Calculated properties

With rev-vdW-DF2, we obtain for SiHCl3 adsorbed on Si-terminated tetragonal WSi2(112) precovered with 14.5 Si per nm² (1.24 nm² cell) (remark: an adsorbed state may be short-lived; the search may have missed a lower arrangement of the layer) an adsorbate net charge from Bader charge analysis of -0.05 e, a ΔΦ (after minus before adsorption) of -0.07 eV and a maximum harmonic vibrational wavenumber of the adsorbate of 2240 cm⁻¹.
With PBEsol on rescaled r²SCAN geometries, we obtain for a Clᵢ center in vanadium nitride (VN) in P6̄m2 (Cl takes a site of N and pushes that atom out, under 1 bar each of HCl and H2, if no compound forms) (remark: not checked against measurements; the lowest interstitial has a host atom off its site, which may take a high barrier to reach; in the undisturbed crystal it would dissolve less, bind to vacancies much more strongly and perhaps move faster; the small cell strains the interstitial, raising its energy) a log₁₀ solubility of Cl (Cl/host atomic ratio) at 100 °C of -129.9, a log₁₀ solubility of Cl (Cl/host atomic ratio) at 400 °C of -74.3 and a log₁₀ solubility of Cl (Cl/host atomic ratio) at 800 °C of -48.5.
Calculations on diffusion of the pair of substitutional Cu and a vacancy on Ru sites along the Σ7 (321)[-111] symmetric tilt grain boundary in CsCl-type RuAl with RPBE (remark: not checked against measurements) yield a migration energy barrier in the [1̄11] direction of 2.60 eV, a migration energy barrier in the [14̄5] direction of 2.60 eV, a lowest-direction migration energy relative to bulk of 0.49 eV and a migration barrier in the easiest direction minus the bulk's, plus the segregation energy of -0.72 eV.
Calculations on the Hᵢ-Cd_Ga associate in zinc-blende gallium phosphide (charge 0, atom: P with 3 Ga at 2.33 to 2.34 Å and 1 Cd at 2.44 Å, 2.4 Å from the defect) with r2SCAN yield a net Bader charge on P in the ground state of -0.81 e and a change in P Bader charge relative to the perfect crystal of -0.01 e.
Calculations on the etch step (*N)2(*NH)Si(OH) + HCl(g) → (*N)2(*NH)SiCl + H2O(g) (HCl replacing OH) on β-Si₃N₄(0001) slab capped with 6.0 NH₂/nm² and 6.0 NH/nm² (1.50 nm² cell) with rev-vdW-DF2//r²SCAN+rVV10 (remark: not checked against measurements; a proton is already shared or passed in the adsorbed state) yield an E_ads of the reactant (negative if bound) of -0.91 eV.
Calculations on a Pd_Ge center in alpha-germanium (net spin 0 μB at charge 0 and 1 μB at charge -1) with HISS (remark: the spin is unsure; such values missed their lab check) yield a spectral width of the emission at T = 0 K (e⁻ capture, initial q = 0) of 0.07 eV.
Calculations on a Zn atom (bonded to 3 O; to 4 O without the defect; 1.92 Å from the defect) at an O vacancy (charge 0; the missing O was bonded to 1 Ga and 3 Zn; nearest metals Zn at 1.7 Å, Zn at 1.7 Å, Zn at 1.9 Å, Ga at 2.1 Å and Ga at 3.3 Å) in non-crystalline In–Ga–Zn oxide with [In]:[Ga]:[Zn] = 1:3:6 with HSE06 on r²SCAN geometries (remark: such values missed their lab check; a learned potential made the glass) yield a ⁶⁷Zn quadrupolar coupling constant C_Q of 17.3 MHz.
Calculations on the reaction SiH2Cl2* → SiH2Cl* + Cl* on Ni-terminated δ-Ni2Si(100) (axes b < a < c) precovered with 5.7 CO per nm² (1.05 nm² cell) with rev-vdW-DF2 (remark: not checked against measurements; the layer rearranges into a higher form than its reference, and a lower one may exist; an adsorbed state may be short-lived) yield a reaction energy for separately adsorbed reactants and products of -0.07 eV.
With rev-vdW-DF2, we obtain for the surface reaction Zr(CH₃)Br₃* + H* → ZrBr₃* + CH₄* on D0₂₃-structured ZrAl₃(110) terminated by Al (remark: this method missed its lab check) a reaction barrier referenced to the separately adsorbed reactants of 0.98 eV.
Calculations on a Ga atom (with a share of the trapped electrons; neighbours O at 1.80, 1.90 and 1.96 Å; nearest metal Ga at 2.35 Å; 1.77 Å from the defect) at an O vacancy holding one H (charge -1; as H on metal; the missing O was bonded to 3 Ga; nearest metals Ga at 1.8 Å, Ga at 1.8 Å, Ga at 1.9 Å, Zn at 3.6 Å and Ga at 3.6 Å) in a-GaZnO (Ga:Zn = 5:1) with LAK ΔSCF on r²SCAN geometries (remark: not checked against measurements; a learned potential made the glass; metals trap two of the electrons; without the cell's charged background, about 0.2 eV higher per unit of positive charge) yield an EB(Ga 2p) − ⟨EB(Ga 2p, defect-free film)⟩ of -1.01 eV.
Calculations on a Cl atom (bonded to Ti; one of 3 alike) of intact adsorbed TiCl4 on surface-fluorinated (1̄11)-oriented monoclinic HfO₂ (fluorine areal density 18.3 nm⁻²) (coverage 0.76 per nm²) with r²SCAN+rVV10 (remark: the surface is metastable, as it has a lower form; partly dissociated, with a bond stretched by over 18%; a bond of the surface opens) yield a Cl-Ti bond distance of 2.18 Å and a height relative to the topmost heavy atom of the surface before adsorption of 2.9 Å.
With ωB97M-V/C-PCM//B3LYP-D4, we obtain for the cleavage of the Ge–O bond by aqueous OH⁻ in the Ge(OGeH₃)(OH)₂-OGeH₃ cluster model of GeO₂ (3 further explicit waters, etchant at 1 mol/L, associative path) (remark: this method missed its lab check) a complexation free energy at 25 °C (reactant complex minus separated reactants) of -10.2 kJ mol⁻¹, a relative Gibbs energy of TS1 (Ge-O bond forming and H transfer, 25 °C, separated reactants taken as zero) of 13.8 kJ mol⁻¹, a ΔG(separated reactants → intermediate adduct) at 25 °C of -21.2 kJ mol⁻¹, a Gibbs free energy change ΔG on going from the separated reactants to the second TS (Ge–O scission) at 25 °C of 16.5 kJ mol⁻¹ and a ΔG of the product complex vs. separated reactants (25 °C) of -0.6 kJ mol⁻¹.
With rev-vdW-DF2, we obtain for NO on the (0001) surface of ruthenium precovered with 9.8 oxygen atoms per nm² (1.02 nm² cell) an adsorbate net charge from Bader charge analysis of -0.18 e, a ΔΦ (after minus before adsorption) of -0.16 eV and a maximum harmonic vibrational wavenumber of the adsorbate of 1824 cm⁻¹.
Calculations on Cp-covered Rh(100) (1.16 nm² cell) with RPBE//rev-vdW-DF2 (remark: not checked against measurements) yield a mean formation energy per adsorbate at 0.9 per nm², against CH₄(g) and H₂(g) of 5.10 eV, a mean formation energy per adsorbate at 1.7 per nm², against CH₄(g) and H₂(g) of 5.18 eV, a mean formation energy per adsorbate at 2.6 per nm², against CH₄(g) and H₂(g) of 5.43 eV and a mean formation energy per adsorbate at 3.4 per nm², against CH₄(g) and H₂(g) of 5.58 eV.
With r²SCAN-D4/SMD//B3LYP-D4, we obtain for the aqueous oxidation of the Ge-Ge bond of GeH3-GeH3 (a cluster model of germanium) by H2O2 with F⁻ (3 further explicit waters, etchant at 1 mol/L, its parts already together, one-step oxidation) (remark: this method missed its lab check; ωB97M-V's barriers for Ge and SiGe are far above those from measured etch rates) a Gibbs free energy barrier at 25 °C (largest rise from the reactants or any preceding minimum) of 125.7 kJ mol⁻¹ and a decadic logarithm of the Eyring–Polanyi rate per bond in s⁻¹ at 25 °C with the pre-formed etchant complex at 1 mol dm⁻³ of -9.2.
With r²SCAN+rVV10 on rescaled rev-vdW-DF2 geometries, we obtain for outward O diffusion at TaSi₂(101̄2) (Si-terminated) (the most weakly bound atom of an adsorbed layer of 9.8 O atoms/nm² (10 per cell), with the others left on the surface, from its most stable site 2.15 to 4.3 Å deep to that up to 2.15 Å deep) (remark: not checked against measurements; the saddle leads to a state with a displaced host atom; not the effective barrier, as the route passes a lower minimum that would trap the atom) an energy of the saddle point relative to the starting site, without zero-point energy of 0.81 eV.
With r2SCAN, we obtain for C_O defect near the interface between amorphous HfO₂ and the amorphous InGaZn₄O₇ beneath it (0.2 Å into the amorphous HfO2 from interface 1) (remark: one site in one model; one charge is only metastable; includes a wider rearrangement of the stack; the same calculation in HSE06 missed its lab check) an E(+4/+3) − EV, with EV of amorphous InGaZn₄O₇ of 2.84 eV, an E(+4/0) − EV, with EV of amorphous InGaZn₄O₇ of 2.17 eV, an E(+3/+2) − EV, with EV of amorphous InGaZn₄O₇ of 1.75 eV, an E(+2/+1) − EV, with EV of amorphous InGaZn₄O₇ of 2.30 eV, an E(+1/0) − EV, with EV of amorphous InGaZn₄O₇ of 1.78 eV and an E(0/-1) − EV, with EV of amorphous InGaZn₄O₇ of 3.11 eV.
Calculations on the V_Al-Ca_Al associate in wurtzite aluminum nitride (net spin 1 μB at charge -1 and 2 μB at charge -2, in a metastable form at charge -2) with HSE06 (remark: a lower electronic state was found; the pair isn't bound at some charges; such values missed their lab check) yield a structural relaxation energy of the q = -1 state from the atomic positions of the q = -2 state of 1.24 eV, a Huang–Rhys factor on the q = -1 potential energy surface, starting from the q = -2 structure of 26, an effective phonon energy at charge -1, -1/-2 configuration coordinate of 43 meV, a structural relaxation energy of the q = -2 state from the atomic positions of the q = -1 state of 1.22 eV, a Huang–Rhys factor on the q = -2 potential energy surface, starting from the q = -1 structure of 24 and an effective phonon energy at charge -2, -1/-2 configuration coordinate of 45 meV.
Calculations on an Al_Hf center in hafnium carbide (HfC) in Fm3̄m with optB86b-vdW on r²SCAN geometries (remark: not checked against measurements) yield a defect formation energy of dissolved Al, chemical potentials fixed by bulk Al and bulk Hf of 3.96 eV.
With HSE06 on r²SCAN geometries, we obtain for the recoil ejection of F from the surface of (2×1)-reconstructed Si₀.₅Ge₀.₅(100) surface with one H bonded to each dimer atom and 2.4 HF per nm² added afterward (kick along the outward normal to the F atom, which has 1 F-Si bond to the surface and is outermost, 1.22 nm² cell at 0 K) (remark: not checked against measurements) an E_removal (neutral F to infinite separation, unrelaxed) of 6.58 eV.
Calculations on the recoil ejection of Ga from the surface of clean In₀.₅Ga₀.₅As(110) surface (kick along the outward normal to the Ga atom, which has 3 Ga-As bonds to the surface and lies 0.84 Å below the highest atom, 1.46 nm² cell at 0 K, one trajectory after a recoil of 6.373 eV) with r²SCAN molecular dynamics yield a height gained by the gallium atom after 113.87 fs of 3.51 Å, a height gained by the gallium atom after 139.46 fs of 4.04 Å, a height gained by the gallium atom after 169.72 fs of 4.57 Å and a height gained by the gallium atom after 198.54 fs of 5.01 Å.
Calculations on the reaction AsH2C(CH3)3(g) + Cl* → AsHC(CH3)3* + HCl(g) (exchange with a surface group; the molecule's H atom bonds to the surface group's Cl atom, and the rest of the molecule stays on the surface) at a surface Ga atom at the trench's edge on otherwise bare β2(2×4)-reconstructed GaAs(001) surface (a neighbouring As bears H, 2.55 nm² cell) with HSE06-D3(BJ)//r²SCAN+rVV10 (remark: not checked against measurements) yield a reactant adsorption energy (negative if bound) of -1.43 eV, a reaction energy ΔE, separated reactants → separated products of 0.08 eV, an E_rxn with the gaseous product still adsorbed, relative to the separated reactants of -0.51 eV and an energy needed to release the adsorbed product into the gas phase of 0.59 eV.
Calculations on Mo(C₆H₆)₂* dissociation into Mo(C₆H₆)* and C₆H₆* on Mo(111) with RPBE//rev-vdW-DF2 (remark: this method puts whole depositions too far uphill) yield a reaction energy for separately adsorbed reactants and products of -3.66 eV.
With HSE06, we obtain for O_i near the a-Al₂O₃/a-InGa₃Zn₂O₈ interface (4.4 Å into the amorphous InGa3Zn2O8 from interface 1, bonded to 1 In + 2 O at charge +2, bonded to 1 Ga + 1 In + 1 Zn at charge -2) (remark: one site in one model) a net spin magnetic moment in charge state 0 of 0.00 μB, a shortest interatomic distance from the O atom to a bonded neighbor, O, charge state 0 of 1.481 Å and a q_IAO(O), charge state 0 of -0.54 e.
Calculations on a Pd_C center in cubic diamond (carbon) (net spin 0 μB at charge +2 and 1 μB at charge +1) with DD-r²SCAN + one-dimensional multiphonon theory with HSE06 coupling (remark: other routes probably dominate; such values missed their lab check badly, and real capture can be far faster) yield a σp (direct multiphonon, 300 K, q = +1) of 1.1e-24 cm².
With HSE06-D3(BJ)//r²SCAN+rVV10 with a CCSD(T) cluster correction, we obtain for the etch step (*Si)(*SiH)2SiH + NF2(g) → (*Si)(*SiH)2Si• + NHF2(g) (NF2• taking H) on hydrogen-terminated silicon (110) with one Si-H bond per top-layer atom (1.25 nm² cell) (remark: this method missed its lab check on barriers; semilocal DFT tends to lower or remove radicals' barriers) a ΔE‡ relative to the adsorbed reactants of 0.70 eV, a relative TS energy (separated reactants = 0) of 0.60 eV, a backward activation energy Ea,b (adsorbed products as reference) of 0.65 eV and a max(E_later − E_earlier) over all pairs of states on the reaction pathway, desorption included of 0.70 eV.
Calculations on a Cᵢ center in baddeleyite (zirconia) (net spin 0 μB at charge +2 and 1 μB at charge +1) with DD-r²SCAN (remark: one charge is never the lowest (negative U); such values missed their lab check) yield an Eem for electron capture at q = +2 (vertical, if radiative) of 0.70 eV and an E_abs for electron photoemission to the conduction band from q = +1 (vertical) of 3.70 eV.
Calculations on the band of the rock of CH3 bonded to Si (mixed with the antisymmetric Si-C stretch of CH3 bonded to Si; the 2nd highest in wavenumber of 3 such; 2 modes per cell) at the reacting site before the step O-SiMe3* + SiH(NMe2)3 → O-SiH(NMe2)2* + SiMe3(NMe2) (earlier: SiMe3(NMe2) binds at O-H and loses NMe2 as HNMe2) on α-cristobalite SiO₂(101) surface with 4.9 single silanol groups per nm² (1.6 nm² cell) with PBEsol (remark: not checked against measurements) yield an infrared intensity per cell for polarization perpendicular to the surface of 0.1 km/mol.
Calculations on an ordered monolayer of the alkyne C12H5F17 (R-C≡CH → RCC* + ½ H2, R = 1H,1H,2H,2H-perfluorodecyl) on clean Ir(111) single-crystal surface (2.24 molecules per nm², 1 per cell) with rev-vdW-DF2 (remark: this kind of calculation missed its lab check; such tilts were far too large) yield an inclination of the molecular tails to the surface normal of 57 degrees.
Calculations on gaseous ZrCl2Br2 (name: dibromodichlorozirconium) with G0W0@ωB97X-D3(BJ)//ωB97X-D3(BJ) (remark: not checked against measurements) yield an ionization energy of occupied level 1, counted from the highest, degenerate levels grouped of 11.3 eV, an ionization energy of occupied level 2, counted from the highest, degenerate levels grouped of 11.5 eV, an ionization energy of occupied level 3, counted from the highest, degenerate levels grouped of 11.9 eV, an ionization energy of occupied level 4, counted from the highest, degenerate levels grouped of 12.3 eV, an ionization energy of occupied level 5, counted from the highest, degenerate levels grouped of 12.3 eV and an ionization energy of occupied level 6, counted from the highest, degenerate levels grouped of 12.7 eV.
Calculations on a random atom in non-crystalline In–Ga–Zn oxide with [In]:[Ga]:[Zn] = 3:2:1 (defect-free) with LAK ΔSCF on r²SCAN geometries (remark: not checked against measurements; a learned potential made the glass) yield a mean O 1s core-level binding-energy shift over the 4 sites bonded to 2 In, 1 Ga and 1 Zn (relative to the O mean in the defect-free film) of 0.22 eV, an O 1s core-level binding energy shift relative to the O average in the defect-free film, averaged over the 3 sites bonded to 2 In and 1 Zn of -0.40 eV, an O 1s core-level binding energy shift relative to the O average in the defect-free film, averaged over the 7 sites bonded to 3 In and 1 Ga of -0.01 eV, an O 1s core-level binding energy shift relative to the O average in the defect-free film, averaged over the 5 sites bonded to 3 In and 1 Zn of -0.12 eV, an O 1s core-level shift (CLS) averaged over the 5 sites with 4 In as bonded neighbours and referenced to the mean O binding energy in the defect-free film of -0.28 eV and an O 1s core-level binding energy shift relative to the O average in the defect-free film, averaged over the 3 sites bonded to 1 In and 2 Ga of -0.41 eV.
Calculations on the reactant complex of the gas-phase oxidative addition Ir(EtCp) + Cl2 → Ir(EtCp)Cl2 (triplet) with ωB97X-D3(BJ) yield a length of the Cl-Cl bond cleaved in the reaction of 1.99 Å, a Mayer index for the Cl–Cl bond that undergoes scission of 1.07, an Ir···Cl separation for the shorter bond made in the reaction of 4.96 Å, a Mayer bond order of the shorter Ir-Cl bond formed in the reaction of 0.00, an Ir···Cl separation for the longer bond made in the reaction of 6.88 Å and an Ir-Cl Mayer index, longer of the reaction's new bonds of 0.00.